Simulation summary

Calculations on an Ir dopant on a Mg site (Ir_Mg) in MgZnO2 [Pmc21] (ordered alloy, at the chemical-potential limit that minimizes the defect formation energy, μ_Ir = 0 eV and μ_Mg = -4.52 eV referenced to the elements) with r2SCAN with HSE06 band edges (remark: the host itself is unstable; the chemical potentials are unsure; an unsure finite-size correction; not checked against measurements) yield a formation energy with Fermi level at valence band top (charge +3) of -1.78 eV.
With HSE06, we obtain for a Na dopant on a Mg site (Na_Mg) in MgZn3Se4 [P-43m] (ordered compound, μ_i set to the pure elements) (remark: not converged with the cell's size; a lower state may be missing; not checked against measurements) a formation energy with Fermi level at valence band top (charge 0) of 2.71 eV.
Calculations on a Ti dopant on an Al site (Ti_Al) in Al2SbAs [P-4m2] (ordered alloy, at the chemical-potential limit that minimizes the defect formation energy, μ_Ti = -1.17 eV and μ_Al = -0.2 eV referenced to the elements) with r2SCAN+rVV10 with HSE06 band edges (remark: not checked against measurements) yield a formation energy with Fermi level at valence band top (charge +1) of 1.11 eV, a formation energy with Fermi level at valence band top (charge 0) of 1.72 eV, a formation energy with Fermi level at valence band top (charge -1) of 3.05 eV and a formation energy with Fermi level in mid gap of 1.72 eV.
With r2SCAN with HSE06 band edges, we obtain for a Co dopant on a Si site (Co_Si) in Si2CN4 [Aea2] (μ_Co = 0 eV and μ_Si = -2.98 eV, referenced to the elements) (remark: the host itself is unstable; the chemical potentials are unsure; an unsure finite-size correction; not checked against measurements) a formation energy with Fermi level at valence band top (charge -3) of 13.70 eV.
Calculations on a Pt dopant on a Cd site (Pt_Cd) in cadmoselite (CdSe) (dopant-favourable growth limit, (Δμ_Pt, Δμ_Cd) = (-0.2, -0.89) eV with respect to the elements) with r2SCAN+rVV10 with HSE06 band edges (remark: not checked against measurements) yield a formation energy with Fermi level at valence band top (charge +3) of 2.01 eV, a formation energy with Fermi level at valence band top (charge +2) of 1.67 eV, a formation energy with Fermi level at valence band top (charge +1) of 1.60 eV, a formation energy with Fermi level at valence band top (charge 0) of 2.23 eV, a formation energy with Fermi level at valence band top (charge -1) of 3.67 eV and a formation energy with Fermi level at valence band top (charge -2) of 5.56 eV.
With r2SCAN with HSE06 band edges, we obtain for a P dopant on a Mg site (P_Mg) in MgAl2O4 spinel (dopant-favourable growth limit, (Δμ_P, Δμ_Mg) = (0, -2.57) eV with respect to the elements) (remark: not checked against measurements) a formation energy with Fermi level at valence band top (charge +2) of -3.62 eV, a formation energy with Fermi level at valence band top (charge +1) of 0.11 eV, a formation energy with Fermi level at valence band top (charge 0) of 5.21 eV and a formation energy with Fermi level at valence band top (charge -1) of 10.90 eV.
With r2SCAN with HSE06 band edges, we obtain for interstitial Ru in luzonite Ga3AlAs4 [P-43m] (an ordered alloy, in the growth that favours it most, with chemical potentials relative to the elements of -0.6 eV for Ru) (remark: a lower state may be missing; an unsure finite-size correction; not checked against measurements) a formation energy with Fermi level at valence band top (charge +3) of 3.07 eV.
Calculations on a Fe dopant on a Ti site (Fe_Ti) in rutile (TiO2) (dopant-favourable growth limit, (Δμ_Fe, Δμ_Ti) = (-2.59, -7.76) eV with respect to the elements) with r2SCAN with HSE06 band edges (remark: not checked against measurements) yield a formation energy with Fermi level at valence band top (charge +3) of -0.42 eV, a formation energy with Fermi level at valence band top (charge +1) of 0.07 eV, a formation energy with Fermi level at valence band top (charge 0) of 1.02 eV, a formation energy with Fermi level at valence band top (charge -1) of 2.17 eV, a formation energy with Fermi level at valence band top (charge -2) of 4.75 eV and a formation energy with Fermi level in mid gap of 0.48 eV.
Calculations on a Sc dopant on an Al site (Sc_Al) in rhombohedral AlF3 (dopant-favourable growth limit, (Δμ_Sc, Δμ_Al) = (-1.68, -0.09) eV with respect to the elements) with r2SCAN with HSE06 band edges (remark: not checked against measurements) yield a formation energy with Fermi level at valence band top (charge 0) of 0.43 eV and a formation energy with Fermi level at valence band top (charge -1) of 10.60 eV.
Calculations on interstitial B (B_i) in Bi3SbTe6 [R-3m] (chemically ordered alloy, growth conditions giving the lowest formation energy, Δμ(B) = 0 eV with respect to elemental B) with r2SCAN+rVV10 with HSE06 band edges (remark: a lower state may be missing; not checked against measurements) yield a formation energy with Fermi level at valence band top (charge +3) of 1.10 eV, a formation energy with Fermi level at valence band top (charge +2) of 1.46 eV, a formation energy with Fermi level at valence band top (charge +1) of 1.79 eV, a formation energy with Fermi level at valence band top (charge -1) of 3.67 eV and a formation energy with Fermi level in mid gap of 2.14 eV.
Calculations on a Cd dopant on a Sb site (Cd_Sb) in α-Sb2Te3 (dopant-favourable growth limit, (Δμ_Cd, Δμ_Sb) = (-1.03, -0.33) eV with respect to the elements) with r2SCAN+rVV10 with HSE06 band edges (remark: an unsure finite-size correction; not checked against measurements) yield a formation energy with Fermi level at valence band top (charge -1) of 0.16 eV and a formation energy with Fermi level in mid gap of -0.06 eV.
Calculations on a Li dopant on a Sc site (Li_Sc) in bixbyite Sc2O3 (Wyckoff 8a site with 6 O neighbours, mean distance 2.12 Å, under the most favourable growth conditions, Δμ_Li = -2.8 eV and Δμ_Sc = -8.01 eV relative to the elemental phases) with r2SCAN with HSE06 band edges + a polaron self-interaction correction (remark: not checked against measurements) yield a formation energy with Fermi level at valence band top (charge -1) of 4.85 eV.
Calculations on K on Ti's site in rhombohedral BaTiO3 [R3m] (in the growth that favours it most, with chemical potentials relative to the elements of -1.88 eV for K and -8.9 eV for Ti) with r2SCAN with HSE06 band edges (remark: not checked against measurements) yield a formation energy with Fermi level at valence band top (charge +1) of 3.49 eV, a formation energy with Fermi level at valence band top (charge -1) of 5.44 eV, a formation energy with Fermi level at valence band top (charge -3) of 7.92 eV and a formation energy with Fermi level in mid gap of 1.98 eV.
Calculations on an Ir dopant on a Te site (Ir_Te) in alpha-TeO2 [P41212] (dopant-favourable growth limit, (Δμ_Ir, Δμ_Te) = (-0.66, -0.97) eV with respect to the elements) with r2SCAN with HSE06 band edges (remark: the defect may not keep this charge in a larger cell; not checked against measurements) yield a formation energy with Fermi level at valence band top (charge +3) of 0.79 eV.
Calculations on a Sc dopant on a Sb site (Sc_Sb) in stibnite (Sb2S3) (at the 4c position, 5 × S at ⟨d⟩ = 2.70 Å, under the growth limit most favourable to the dopant (Δμ_Sc = -4.75 eV, Δμ_Sb = 0 eV, zero = pure element)) with r2SCAN+rVV10 with HSE06 band edges (remark: not checked against measurements) yield a formation energy with Fermi level at valence band top (charge +2) of -0.18 eV, a formation energy with Fermi level at valence band top (charge 0) of 0.64 eV, a formation energy with Fermi level at valence band top (charge -1) of 2.15 eV, a formation energy with Fermi level at valence band top (charge -2) of 3.51 eV and a formation energy with Fermi level in mid gap of 0.64 eV.
With r2SCAN+rVV10 with HSE06 band edges, we obtain for interstitial Na (Na_i) in Ge4SeS3 [P-1] (chemically ordered alloy, growth conditions giving the lowest formation energy, Δμ(Na) = -2.17 eV with respect to elemental Na) (remark: a lower state may be missing; not checked against measurements) a formation energy with Fermi level at valence band top (charge +1) of 1.36 eV and a formation energy with Fermi level in mid gap of 2.17 eV.
Calculations on interstitial Au in galena (PbS) [Fm-3m] (in the growth that favours it most, with chemical potentials relative to the elements of 0 eV for Au) with r2SCAN+rVV10 with HSE06 band edges + a hydrogenic model with r2SCAN's band mass (remark: a lower state may be missing; not checked against measurements) yield a formation energy with Fermi level at valence band top (charge 0) of 1.96 eV.
Calculations on Fe on Ga's site in GaAl3P4 [P-43m] (an ordered alloy, in the growth that favours it most, with chemical potentials relative to the elements of -0.51 eV for Fe and -0.66 eV for Ga) with r2SCAN with HSE06 band edges (remark: not converged with the cell's size; not checked against measurements) yield a formation energy with Fermi level at valence band top (charge +1) of 1.57 eV.
With r2SCAN with HSE06 band edges + a polaron self-interaction correction, we obtain for a K dopant on a Ga site (K_Ga) in α-Ga2O3 [R-3c] (dopant-favourable growth limit, (Δμ_K, Δμ_Ga) = (-2.65, -3.53) eV with respect to the elements) (remark: not converged with the cell's size; not checked against measurements) a formation energy with Fermi level at valence band top (charge -1) of 7.74 eV and a formation energy with Fermi level in mid gap of 5.42 eV.
Calculations on a Ge dopant on an Al site (Ge_Al) in Ga7AlAs8 [F-43m] (ordered alloy, at the chemical-potential limit that minimizes the defect formation energy, μ_Ge = -0.05 eV and μ_Al = -1.18 eV referenced to the elements) with r2SCAN with HSE06 band edges + a hydrogenic model with r2SCAN's band mass (remark: not checked against measurements) yield a formation energy with Fermi level at valence band top (charge 0) of 1.06 eV.
Calculations on a B dopant on a Mg site (B_Mg) in MgZnSe2 [P-4m2] (ordered alloy, at the chemical-potential limit that minimizes the defect formation energy, μ_B = -0.15 eV and μ_Mg = -2.62 eV referenced to the elements) with r2SCAN+rVV10 with HSE06 band edges (remark: not checked against measurements) yield a formation energy with Fermi level at valence band top (charge +1) of -0.24 eV, a formation energy with Fermi level at valence band top (charge -1) of 5.52 eV and a formation energy with Fermi level in mid gap of 1.24 eV.
With r2SCAN with HSE06 band edges, we obtain for an As dopant on a Zn site (As_Zn) in inverse spinel Zn2SnO4 [P4122] (Wyckoff 4a site with 6 O neighbours, mean distance 2.13 Å, under the most favourable growth conditions, Δμ_As = 0 eV and Δμ_Zn = -1 eV relative to the elemental phases) (remark: an unsure finite-size correction; not checked against measurements) a formation energy with Fermi level at valence band top (charge +3) of -5.19 eV and a formation energy with Fermi level in mid gap of -0.28 eV.
Calculations on interstitial W (W_i) in Ge4Se3S [P-1] (chemically ordered alloy, growth conditions giving the lowest formation energy, Δμ(W) = -1.54 eV with respect to elemental W) with r2SCAN+rVV10 with HSE06 band edges (remark: a lower state may be missing; an unsure finite-size correction; not checked against measurements) yield a formation energy with Fermi level at valence band top (charge +6) of 4.02 eV and a formation energy with Fermi level at valence band top (charge +5) of 3.54 eV.
With r2SCAN with HSE06 band edges + a hydrogenic model with r2SCAN's band mass, we obtain for Si on In's site in InAl3P4 [P-43m] (an ordered alloy, in the growth that favours it most, with chemical potentials relative to the elements of 0 eV for Si and -0.39 eV for In) (remark: not checked against measurements) a formation energy with Fermi level at valence band top (charge 0) of 1.06 eV.